First-principles data

Task: estimate the r2SCAN result for Zn2(TeO3)F2 (Pnma, orthorhombic).
Answer: rms vibrational amplitude of Zn in the a direction at 298 K 0.087 angstrom, r.m.s. amplitude of vibration of zinc parallel to the b axis at 298 K 0.082 angstrom, rms vibrational amplitude of zinc in the c direction at 298 K 0.085 angstrom, rms vibrational amplitude of Te in the a direction at 298 K 0.075 angstrom, r.m.s. amplitude of vibration of tellurium parallel to the b axis at 298 K 0.073 angstrom and rms vibrational amplitude of tellurium in the c direction at 298 K 0.079 angstrom

Q: What does r2SCAN give for BaSr2GaO4F (I4/mcm, tetragonal)?
A: The rms vibrational amplitude of barium in the c direction at 298 K is 0.080 angstrom, the rms displacement of Ba perpendicular to c at 298 K is 0.088 angstrom, the rms vibrational amplitude of strontium in the c direction at 298 K is 0.077 angstrom, the rms displacement of Sr perpendicular to c at 298 K is 0.073 angstrom, the rms vibrational amplitude of gallium in the c direction at 298 K is 0.058 angstrom and the rms displacement of Ga perpendicular to c at 298 K is 0.071 angstrom.

Q: What does r2SCAN+rVV10 give for Ag2ZnSiTe4 (I-42m, tetragonal)?
A: The rms vibrational amplitude of tellurium in the c direction at 298 K is 0.122 angstrom and the rms displacement of Te perpendicular to c at 298 K is 0.133 angstrom.

Task: estimate the r2SCAN+rVV10 result for Bi2Ge3Te6 (R3m, rhombohedral).
Answer: rms vibrational amplitude of bismuth in the c direction at 298 K 0.144 angstrom, rms displacement of Bi perpendicular to c at 298 K 0.106 angstrom, rms vibrational amplitude of germanium in the c direction at 298 K 0.145 angstrom, rms displacement of Ge perpendicular to c at 298 K 0.124 angstrom, rms vibrational amplitude of tellurium in the c direction at 298 K 0.139 angstrom and rms displacement of Te perpendicular to c at 298 K 0.103 angstrom

Q: What does r2SCAN give for potassium strontium vanadate (P212121, orthorhombic)?
A: The rms vibrational amplitude of K in the a direction at 298 K is 0.122 angstrom, the r.m.s. amplitude of vibration of potassium parallel to the b axis at 298 K is 0.104 angstrom, the rms vibrational amplitude of potassium in the c direction at 298 K is 0.125 angstrom, the rms vibrational amplitude of Sr in the a direction at 298 K is 0.094 angstrom, the r.m.s. amplitude of vibration of strontium parallel to the b axis at 298 K is 0.086 angstrom and the rms vibrational amplitude of strontium in the c direction at 298 K is 0.087 angstrom.

Task: estimate the r2SCAN+U result for MnAlIrO6 (P-31c, trigonal).
Answer: rms vibrational amplitude of manganese in the c direction at 298 K 0.055 angstrom, rms displacement of Mn perpendicular to c at 298 K 0.054 angstrom, rms vibrational amplitude of aluminum in the c direction at 298 K 0.070 angstrom, rms displacement of Al perpendicular to c at 298 K 0.058 angstrom, rms vibrational amplitude of iridium in the c direction at 298 K 0.050 angstrom and rms displacement of Ir perpendicular to c at 298 K 0.045 angstrom

Task: estimate the r2SCAN+rVV10 result for Rh2Te2IBr (Cm, monoclinic).
Answer: rms vibrational amplitude of I in the a direction at 298 K 0.105 angstrom, r.m.s. amplitude of vibration of iodine parallel to the b axis at 298 K 0.092 angstrom, rms vibrational amplitude of iodine in the c direction at 298 K 0.101 angstrom, rms vibrational amplitude of Br in the a direction at 298 K 0.113 angstrom, r.m.s. amplitude of vibration of bromine parallel to the b axis at 298 K 0.105 angstrom and rms vibrational amplitude of bromine in the c direction at 298 K 0.105 angstrom

Q: What does r2SCAN give for lanthanum molybdenum sulfide (R-3, rhombohedral)?
A: The rms vibrational amplitude of lanthanum in the c direction at 298 K is 0.068 angstrom, the rms displacement of La perpendicular to c at 298 K is 0.129 angstrom, the rms vibrational amplitude of molybdenum in the c direction at 298 K is 0.062 angstrom, the rms displacement of Mo perpendicular to c at 298 K is 0.066 angstrom, the rms vibrational amplitude of sulfur in the c direction at 298 K is 0.078 angstrom and the rms displacement of S perpendicular to c at 298 K is 0.082 angstrom.

Q: What does r2SCAN give for La3NS3 (Pnma)?
A: The rms vibrational amplitude of La in the a direction at 298 K is 0.093 angstrom, the r.m.s. amplitude of vibration of lanthanum parallel to the b axis at 298 K is 0.082 angstrom, the rms vibrational amplitude of lanthanum in the c direction at 298 K is 0.086 angstrom, the rms vibrational amplitude of N in the a direction at 298 K is 0.095 angstrom, the r.m.s. amplitude of vibration of nitrogen parallel to the b axis at 298 K is 0.090 angstrom and the rms vibrational amplitude of nitrogen in the c direction at 298 K is 0.088 angstrom.

Task: estimate the r2SCAN result for Ba3Cu2O5 (Immm, orthorhombic).
Answer: rms vibrational amplitude of Ba in the a direction at 298 K 0.080 angstrom, r.m.s. amplitude of vibration of barium parallel to the b axis at 298 K 0.082 angstrom, rms vibrational amplitude of barium in the c direction at 298 K 0.079 angstrom, rms vibrational amplitude of Cu in the a direction at 298 K 0.084 angstrom, r.m.s. amplitude of vibration of copper parallel to the b axis at 298 K 0.073 angstrom and rms vibrational amplitude of copper in the c direction at 298 K 0.070 angstrom

Task: estimate the r2SCAN+U result for BiMnO3 (C2/c).
Answer: rms vibrational amplitude of Bi in the a direction at 298 K 0.080 angstrom, r.m.s. amplitude of vibration of bismuth parallel to the b axis at 298 K 0.078 angstrom, rms vibrational amplitude of bismuth in the c direction at 298 K 0.085 angstrom, rms vibrational amplitude of Mn in the a direction at 298 K 0.067 angstrom, r.m.s. amplitude of vibration of manganese parallel to the b axis at 298 K 0.069 angstrom and rms vibrational amplitude of manganese in the c direction at 298 K 0.068 angstrom

Q: What does r2SCAN+U give for Sc2V4O9 (P2/c, monoclinic)?
A: The rms vibrational amplitude of Sc in the a direction at 298 K is 0.063 angstrom, the r.m.s. amplitude of vibration of scandium parallel to the b axis at 298 K is 0.065 angstrom, the rms vibrational amplitude of scandium in the c direction at 298 K is 0.065 angstrom, the rms vibrational amplitude of V in the a direction at 298 K is 0.060 angstrom, the r.m.s. amplitude of vibration of vanadium parallel to the b axis at 298 K is 0.059 angstrom and the rms vibrational amplitude of vanadium in the c direction at 298 K is 0.061 angstrom.

Task: estimate the r2SCAN+rVV10 result for C3H5AgOS2 (P21/c, monoclinic).
Answer: rms vibrational amplitude of C in the a direction at 298 K 0.162 angstrom, r.m.s. amplitude of vibration of carbon parallel to the b axis at 298 K 0.151 angstrom, rms vibrational amplitude of carbon in the c direction at 298 K 0.161 angstrom, rms vibrational amplitude of O in the a direction at 298 K 0.169 angstrom, r.m.s. amplitude of vibration of oxygen parallel to the b axis at 298 K 0.139 angstrom and rms vibrational amplitude of oxygen in the c direction at 298 K 0.173 angstrom

Task: estimate the r2SCAN+rVV10 result for K2CuTaSe4 (Fddd, orthorhombic).
Answer: rms vibrational amplitude of Ta in the a direction at 298 K 0.096 angstrom, r.m.s. amplitude of vibration of tantalum parallel to the b axis at 298 K 0.120 angstrom, rms vibrational amplitude of tantalum in the c direction at 298 K 0.118 angstrom, rms vibrational amplitude of Se in the a direction at 298 K 0.129 angstrom, r.m.s. amplitude of vibration of selenium parallel to the b axis at 298 K 0.157 angstrom and rms vibrational amplitude of selenium in the c direction at 298 K 0.154 angstrom

Q: What does r2SCAN give for Ca2V2O7 (P-1)?
A: The rms vibrational amplitude of O in the a direction at 298 K is 0.099 angstrom, the r.m.s. amplitude of vibration of oxygen parallel to the b axis at 298 K is 0.110 angstrom and the rms vibrational amplitude of oxygen in the c direction at 298 K is 0.102 angstrom.

Task: estimate the r2SCAN result for Zr5AgSb3 (P63/mcm).
Answer: rms vibrational amplitude of zirconium in the c direction at 298 K 0.074 angstrom, rms displacement of Zr perpendicular to c at 298 K 0.073 angstrom, rms vibrational amplitude of silver in the c direction at 298 K 0.082 angstrom, rms displacement of Ag perpendicular to c at 298 K 0.085 angstrom, rms vibrational amplitude of antimony in the c direction at 298 K 0.077 angstrom and rms displacement of Sb perpendicular to c at 298 K 0.071 angstrom

Q: What does r2SCAN give for Ca2GaVO6 (P21/c, monoclinic)?
A: The rms vibrational amplitude of V in the a direction at 298 K is 0.065 angstrom, the r.m.s. amplitude of vibration of vanadium parallel to the b axis at 298 K is 0.066 angstrom, the rms vibrational amplitude of vanadium in the c direction at 298 K is 0.065 angstrom, the rms vibrational amplitude of O in the a direction at 298 K is 0.078 angstrom, the r.m.s. amplitude of vibration of oxygen parallel to the b axis at 298 K is 0.079 angstrom and the rms vibrational amplitude of oxygen in the c direction at 298 K is 0.078 angstrom.

Task: estimate the r2SCAN result for LaIr2O6 (P-31m, trigonal).
Answer: rms vibrational amplitude of lanthanum in the c direction at 298 K 0.073 angstrom, rms displacement of La perpendicular to c at 298 K 0.090 angstrom, rms vibrational amplitude of iridium in the c direction at 298 K 0.075 angstrom, rms displacement of Ir perpendicular to c at 298 K 0.064 angstrom, rms vibrational amplitude of oxygen in the c direction at 298 K 0.099 angstrom and rms displacement of O perpendicular to c at 298 K 0.090 angstrom

Q: What does r2SCAN give for KSr4(BO3)3 (Ama2, orthorhombic)?
A: The rms vibrational amplitude of K in the a direction at 298 K is 0.122 angstrom, the r.m.s. amplitude of vibration of potassium parallel to the b axis at 298 K is 0.133 angstrom, the rms vibrational amplitude of potassium in the c direction at 298 K is 0.152 angstrom, the rms vibrational amplitude of Sr in the a direction at 298 K is 0.089 angstrom, the r.m.s. amplitude of vibration of strontium parallel to the b axis at 298 K is 0.082 angstrom and the rms vibrational amplitude of strontium in the c direction at 298 K is 0.073 angstrom.

Task: estimate the r2SCAN+rVV10 result for Ba5Te4Se (Immm).
Answer: rms vibrational amplitude of Se in the a direction at 298 K 0.110 angstrom, r.m.s. amplitude of vibration of selenium parallel to the b axis at 298 K 0.128 angstrom and rms vibrational amplitude of selenium in the c direction at 298 K 0.113 angstrom

Q: What does r2SCAN+U give for cobalt pyrophosphate (P21/c, monoclinic)?
A: The rms vibrational amplitude of Co in the a direction at 298 K is 0.097 angstrom, the r.m.s. amplitude of vibration of cobalt parallel to the b axis at 298 K is 0.078 angstrom, the rms vibrational amplitude of cobalt in the c direction at 298 K is 0.078 angstrom, the rms vibrational amplitude of P in the a direction at 298 K is 0.066 angstrom, the r.m.s. amplitude of vibration of phosphorus parallel to the b axis at 298 K is 0.066 angstrom and the rms vibrational amplitude of phosphorus in the c direction at 298 K is 0.071 angstrom.

Q: What does r2SCAN give for ZnPdTeO6 (P-31c)?
A: The rms vibrational amplitude of oxygen in the c direction at 298 K is 0.078 angstrom and the rms displacement of O perpendicular to c at 298 K is 0.073 angstrom.

Task: estimate the r2SCAN result for RuIrO4 (Cmmm, orthorhombic).
Answer: rms vibrational amplitude of O in the a direction at 298 K 0.065 angstrom, r.m.s. amplitude of vibration of oxygen parallel to the b axis at 298 K 0.067 angstrom and rms vibrational amplitude of oxygen in the c direction at 298 K 0.055 angstrom

Task: estimate the r2SCAN+U result for V2WO6 (P42/mnm).
Answer: rms vibrational amplitude of vanadium in the c direction at 298 K 0.055 angstrom, rms displacement of V perpendicular to c at 298 K 0.065 angstrom, rms vibrational amplitude of tungsten in the c direction at 298 K 0.056 angstrom, rms displacement of W perpendicular to c at 298 K 0.060 angstrom, rms vibrational amplitude of oxygen in the c direction at 298 K 0.070 angstrom and rms displacement of O perpendicular to c at 298 K 0.075 angstrom

Q: What does r2SCAN give for BaGe(BO3)2 (R-3, rhombohedral)?
A: The rms vibrational amplitude of oxygen in the c direction at 298 K is 0.105 angstrom and the rms displacement of O perpendicular to c at 298 K is 0.079 angstrom.

Q: What does r2SCAN give for Ta3B4 (Immm)?
A: The rms vibrational amplitude of Ta in the a direction at 298 K is 0.042 angstrom, the r.m.s. amplitude of vibration of tantalum parallel to the b axis at 298 K is 0.044 angstrom, the rms vibrational amplitude of tantalum in the c direction at 298 K is 0.042 angstrom, the rms vibrational amplitude of B in the a direction at 298 K is 0.058 angstrom, the r.m.s. amplitude of vibration of boron parallel to the b axis at 298 K is 0.060 angstrom and the rms vibrational amplitude of boron in the c direction at 298 K is 0.060 angstrom.

Q: What does r2SCAN+rVV10 give for Ba2ZnHfS5 (Cmc21)?
A: The rms vibrational amplitude of Hf in the a direction at 298 K is 0.092 angstrom, the r.m.s. amplitude of vibration of hafnium parallel to the b axis at 298 K is 0.091 angstrom, the rms vibrational amplitude of hafnium in the c direction at 298 K is 0.097 angstrom, the rms vibrational amplitude of S in the a direction at 298 K is 0.090 angstrom, the r.m.s. amplitude of vibration of sulfur parallel to the b axis at 298 K is 0.098 angstrom and the rms vibrational amplitude of sulfur in the c direction at 298 K is 0.102 angstrom.

Task: estimate the r2SCAN result for CoAl3 (Pnma, orthorhombic).
Answer: rms vibrational amplitude of Co in the a direction at 298 K 0.064 angstrom, r.m.s. amplitude of vibration of cobalt parallel to the b axis at 298 K 0.061 angstrom, rms vibrational amplitude of cobalt in the c direction at 298 K 0.077 angstrom, rms vibrational amplitude of Al in the a direction at 298 K 0.079 angstrom, r.m.s. amplitude of vibration of aluminum parallel to the b axis at 298 K 0.085 angstrom and rms vibrational amplitude of aluminum in the c direction at 298 K 0.087 angstrom

Task: estimate the r2SCAN+rVV10 result for Ba2MgZrSe5 (Cmc21, orthorhombic).
Answer: rms vibrational amplitude of Ba in the a direction at 298 K 0.095 angstrom, r.m.s. amplitude of vibration of barium parallel to the b axis at 298 K 0.113 angstrom, rms vibrational amplitude of barium in the c direction at 298 K 0.124 angstrom, rms vibrational amplitude of Mg in the a direction at 298 K 0.108 angstrom, r.m.s. amplitude of vibration of magnesium parallel to the b axis at 298 K 0.138 angstrom and rms vibrational amplitude of magnesium in the c direction at 298 K 0.121 angstrom

Task: estimate the r2SCAN+U+rVV10 result for KFeBr3 (Pnma, orthorhombic).
Answer: rms vibrational amplitude of K in the a direction at 298 K 0.170 angstrom, r.m.s. amplitude of vibration of potassium parallel to the b axis at 298 K 0.142 angstrom, rms vibrational amplitude of potassium in the c direction at 298 K 0.151 angstrom, rms vibrational amplitude of Fe in the a direction at 298 K 0.130 angstrom, r.m.s. amplitude of vibration of iron parallel to the b axis at 298 K 0.117 angstrom and rms vibrational amplitude of iron in the c direction at 298 K 0.126 angstrom

Task: estimate the r2SCAN+rVV10 result for Ba2Sb (I4/mmm).
Answer: rms vibrational amplitude of barium in the c direction at 298 K 0.134 angstrom, rms displacement of Ba perpendicular to c at 298 K 0.144 angstrom, rms vibrational amplitude of antimony in the c direction at 298 K 0.105 angstrom and rms displacement of Sb perpendicular to c at 298 K 0.123 angstrom

Q: What does r2SCAN give for cesium sulfamate (P21/c, monoclinic)?
A: The rms vibrational amplitude of O in the a direction at 298 K is 0.168 angstrom, the r.m.s. amplitude of vibration of oxygen parallel to the b axis at 298 K is 0.175 angstrom and the rms vibrational amplitude of oxygen in the c direction at 298 K is 0.180 angstrom.